Calculated properties

Formula & Space group & Functional & Result \\
\hline
CsUCl5 & C2/c & r2SCAN+U & field gradient Vzz (Cs) -2.56 ×10²¹ V/m²; field gradient's asymmetry (Cs) 0.10; quadrupole coupling size (Cs) 0.213 MHz; highest NQR line (Cs) 0.046 MHz \\
Rb4YAc3Se8 & R-3m & r2SCAN+rVV10 & field gradient Vzz (Y) 1.20 ×10²¹ V/m²; field gradient's asymmetry (Y) 0.00; field gradient Vzz (Ac) 12.8 ×10²¹ V/m²; field gradient's asymmetry (Ac) 0.36 \\
Ca2Zn12Al5 & R-3m & r²SCAN & field gradient Vzz (Ca) 0.25 ×10²¹ V/m²; field gradient's asymmetry (Ca) 0.00; quadrupole coupling size (Ca) 0.242 MHz; highest NQR line (Ca) 0.052 MHz \\
BaAg2SiTeSe3 & Cm & r2SCAN+rVV10 & field gradient Vzz (Ag) 10.1 ×10²¹ V/m²; field gradient's asymmetry (Ag) 0.20; field gradient Vzz (Ba) -2.33 ×10²¹ V/m²; field gradient's asymmetry (Ba) 0.27; quadrupole coupling size (Ba) 13.3 MHz; highest NQR line (Ba) 6.74 MHz \\
Nb2MoCo & P4/mmm & r²SCAN & field gradient Vzz (Nb) 2.59 ×10²¹ V/m²; field gradient's asymmetry (Nb) 0.16; quadrupole coupling size (Nb) 20.1 MHz; highest NQR line (Nb) 3.34 MHz; field gradient Vzz (Mo) -4.94 ×10²¹ V/m²; field gradient's asymmetry (Mo) 0.00 \\
C26H34Br2N2 & P-1 & r2SCAN+rVV10 & field gradient Vzz (N) -10.7 ×10²¹ V/m²; field gradient's asymmetry (N) 0.13; quadrupole coupling size (N) 5.31 MHz; highest NQR line (N) 4.15 MHz; field gradient Vzz (Br) 72.6 ×10²¹ V/m²; field gradient's asymmetry (Br) 0.09 \\
Nb2Mn3Pt4 & C2/m & r²SCAN & field gradient Vzz (Nb) 2.02 ×10²¹ V/m²; field gradient's asymmetry (Nb) 0.75; quadrupole coupling size (Nb) 15.6 MHz; highest NQR line (Nb) 2.48 MHz \\
TiMoP & P-62m & r²SCAN & field gradient Vzz (Ti) -3.29 ×10²¹ V/m²; field gradient's asymmetry (Ti) 0.94; quadrupole coupling size (Ti) 19.6 MHz; highest NQR line (Ti) 3.81 MHz; field gradient Vzz (Mo) 3.82 ×10²¹ V/m²; field gradient's asymmetry (Mo) 0.19 \\
Zr2CuB2 & Cmmm & r²SCAN & field gradient Vzz (Zr) 1.76 ×10²¹ V/m²; field gradient's asymmetry (Zr) 0.97; quadrupole coupling size (Zr) 7.50 MHz; highest NQR line (Zr) 1.99 MHz; field gradient Vzz (Cu) -3.58 ×10²¹ V/m²; field gradient's asymmetry (Cu) 0.34 \\
Ba2Co2P2N & C2/m & r²SCAN & field gradient Vzz (Ba) 1.43 ×10²¹ V/m²; field gradient's asymmetry (Ba) 0.63; quadrupole coupling size (Ba) 8.18 MHz; highest NQR line (Ba) 4.35 MHz; field gradient Vzz (Co) -4.99 ×10²¹ V/m²; field gradient's asymmetry (Co) 0.52 \\
Eu3RuO7 & Cmcm & r²SCAN & field gradient Vzz (Ru) 6.38 ×10²¹ V/m²; field gradient's asymmetry (Ru) 0.01; quadrupole coupling size (Ru) 70.9 MHz; highest NQR line (Ru) 21.3 MHz \\
FrTlI2 & R-3m & r2SCAN+rVV10 & field gradient Vzz (Fr) -9.78 ×10²¹ V/m²; field gradient's asymmetry (Fr) 0.00; field gradient Vzz (Tl) 2.52 ×10²¹ V/m²; field gradient's asymmetry (Tl) 0.00; field gradient Vzz (I) -0.34 ×10²¹ V/m²; field gradient's asymmetry (I) 0.00 \\
MnTe2O5 & Pbcn & r2SCAN+U & field gradient Vzz (Mn) -1.62 ×10²¹ V/m²; field gradient's asymmetry (Mn) 0.18; quadrupole coupling size (Mn) 12.9 MHz; highest NQR line (Mn) 3.85 MHz; field gradient Vzz (Te) -48.3 ×10²¹ V/m²; field gradient's asymmetry (Te) 0.54 \\
ZrV2Al5 & I4/mmm & r²SCAN & field gradient Vzz (Zr) 1.77 ×10²¹ V/m²; field gradient's asymmetry (Zr) 0.00; quadrupole coupling size (Zr) 7.51 MHz; highest NQR line (Zr) 2.25 MHz; field gradient Vzz (V) 1.59 ×10²¹ V/m²; field gradient's asymmetry (V) 0.00 \\
CsBrF6 (cesium hexafluorobromate) & R-3 & r²SCAN & field gradient Vzz (Cs) 1.54 ×10²¹ V/m²; field gradient's asymmetry (Cs) 0.00; quadrupole coupling size (Cs) 0.128 MHz; highest NQR line (Cs) 0.027 MHz; field gradient Vzz (Br) 0.42 ×10²¹ V/m²; field gradient's asymmetry (Br) 0.00 \\
TiBO3 (titanium borate) & C2/c & r2SCAN+U & field gradient Vzz (Ti) 7.38 ×10²¹ V/m²; field gradient's asymmetry (Ti) 0.33; quadrupole coupling size (Ti) 44.1 MHz; highest NQR line (Ti) 9.34 MHz; field gradient Vzz (B) 2.80 ×10²¹ V/m²; field gradient's asymmetry (B) 0.01 \\
Li2Tl2NpTe4 & C2/m & r2SCAN+rVV10 & field gradient Vzz (Li) -0.014 ×10²¹ V/m²; field gradient's asymmetry (Li) 0.55; quadrupole coupling size (Li) 0.013 MHz; highest NQR line (Li) 0.007 MHz; field gradient Vzz (Tl) -3.88 ×10²¹ V/m²; field gradient's asymmetry (Tl) 0.29 \\
CoRuS4 & P21/c & r²SCAN & field gradient Vzz (Co) 5.23 ×10²¹ V/m²; field gradient's asymmetry (Co) 0.85; quadrupole coupling size (Co) 53.1 MHz; highest NQR line (Co) 10.5 MHz; field gradient Vzz (Ru) 3.32 ×10²¹ V/m²; field gradient's asymmetry (Ru) 0.87 \\
Sr2Ti4O9F2 & C2/m & r²SCAN & field gradient Vzz (Sr) -5.23 ×10²¹ V/m²; field gradient's asymmetry (Sr) 0.86; quadrupole coupling size (Sr) 38.6 MHz; highest NQR line (Sr) 6.03 MHz; field gradient Vzz (F) 2.59 ×10²¹ V/m²; field gradient's asymmetry (F) 0.19 \\
Eu2VSbO7 & Ima2 & r²SCAN & field gradient Vzz (V) 6.25 ×10²¹ V/m²; field gradient's asymmetry (V) 0.26; quadrupole coupling size (V) 7.86 MHz; highest NQR line (V) 1.67 MHz; field gradient Vzz (Sb) 9.39 ×10²¹ V/m²; field gradient's asymmetry (Sb) 0.27 \\
CsZnF3 (cesium zinc trifluoride) & P6_3/mmc & r²SCAN & field gradient Vzz (Cs) 4.33 ×10²¹ V/m²; field gradient's asymmetry (Cs) 0.00; quadrupole coupling size (Cs) 0.359 MHz; highest NQR line (Cs) 0.077 MHz; field gradient Vzz (Zn) -2.06 ×10²¹ V/m²; field gradient's asymmetry (Zn) 0.00 \\
Rb3La2AcTe6 & C2/m & r2SCAN+rVV10 & field gradient Vzz (La) 1.69 ×10²¹ V/m²; field gradient's asymmetry (La) 0.01; quadrupole coupling size (La) 8.40 MHz; highest NQR line (La) 1.80 MHz; field gradient Vzz (Ac) 6.09 ×10²¹ V/m²; field gradient's asymmetry (Ac) 0.02 \\
Li5Tl2 & R-3m & r²SCAN & field gradient Vzz (Tl) -4.30 ×10²¹ V/m²; field gradient's asymmetry (Tl) 0.00 \\
LiGeN & P6_3mc & r2SCAN+rVV10 & field gradient Vzz (Li) 0.063 ×10²¹ V/m²; field gradient's asymmetry (Li) 0.00; quadrupole coupling size (Li) 0.061 MHz; highest NQR line (Li) 0.030 MHz; field gradient Vzz (Ge) -16.4 ×10²¹ V/m²; field gradient's asymmetry (Ge) 0.00 \\
Ag8CuF6 & P-1 & r²SCAN & field gradient Vzz (Cu) -20.8 ×10²¹ V/m²; field gradient's asymmetry (Cu) 0.03; quadrupole coupling size (Cu) 111 MHz; highest NQR line (Cu) 55.4 MHz \\
Li4Sm3Ge4 & Immm & r²SCAN & field gradient Vzz (Li) 0.05 ×10²¹ V/m²; field gradient's asymmetry (Li) 0.38; quadrupole coupling size (Li) 0.053 MHz; highest NQR line (Li) 0.027 MHz \\
SrGaF5 & P2_12_12_1 & r²SCAN & field gradient Vzz (Sr) 2.77 ×10²¹ V/m²; field gradient's asymmetry (Sr) 0.88; quadrupole coupling size (Sr) 20.4 MHz; highest NQR line (Sr) 3.18 MHz; field gradient Vzz (Ga) -5.06 ×10²¹ V/m²; field gradient's asymmetry (Ga) 0.21 \\
ScHfRuZn & P4mm & r²SCAN & field gradient Vzz (Zn) 1.38 ×10²¹ V/m²; field gradient's asymmetry (Zn) 0.00; quadrupole coupling size (Zn) 4.07 MHz; highest NQR line (Zn) 1.22 MHz \\
AgTiMoO6 & P1 & r²SCAN & field gradient Vzz (Ag) -10.5 ×10²¹ V/m²; field gradient's asymmetry (Ag) 0.15; field gradient Vzz (Ti) 3.56 ×10²¹ V/m²; field gradient's asymmetry (Ti) 0.40; quadrupole coupling size (Ti) 21.3 MHz; highest NQR line (Ti) 4.48 MHz \\
MnSiTe3 & R-3 & r2SCAN+rVV10 & field gradient Vzz (Te) 31.9 ×10²¹ V/m²; field gradient's asymmetry (Te) 0.31 \\
Fr2NaRh3F12 & R-3m & r²SCAN & field gradient Vzz (Rh) -11.8 ×10²¹ V/m²; field gradient's asymmetry (Rh) 0.01 \\
Cs2YScSe4 & P-3m1 & r2SCAN+rVV10 & field gradient Vzz (Cs) -16.9 ×10²¹ V/m²; field gradient's asymmetry (Cs) 0.00; quadrupole coupling size (Cs) 1.40 MHz; highest NQR line (Cs) 0.301 MHz; field gradient Vzz (Y) 0.51 ×10²¹ V/m²; field gradient's asymmetry (Y) 0.00 \\